crystal; case; method; remark; result
bare molybdenum(110); "reaction MoO2Cl2 → MoO2Cl* + Cl* at a full inhibitor layer of HCOOH (bound by HCOOH → CHO2* + ½ H2; 7.2 per nm²), 1.54 nm² cell"; r2SCAN+rVV10; -; "shorter reacting Mo-Cl distance at the transition state 2.49 Å; longer of the two Mo-Cl distances involved in the reaction at the transition state 3.23 Å"
gas-phase abstraction Ni(EtCp)2 + OH → Ni(cyclo[C(CHCH3)CHCHCHCH])(EtCp) + H2O; -; transition-state theory with Eckart tunneling on PBE0-D3(BJ)//ωB97X-D3(BJ); "not checked against measurements; overstated, as the saddle lies below the reactants"; "log10(k∞/cm³ molecule⁻¹ s⁻¹) at 100 °C -10.6; log10(k∞/cm³ molecule⁻¹ s⁻¹) at 200 °C -11.3; log10(k∞/cm³ molecule⁻¹ s⁻¹) at 300 °C -11.8; log10(k∞/cm³ molecule⁻¹ s⁻¹) at 400 °C -12.1"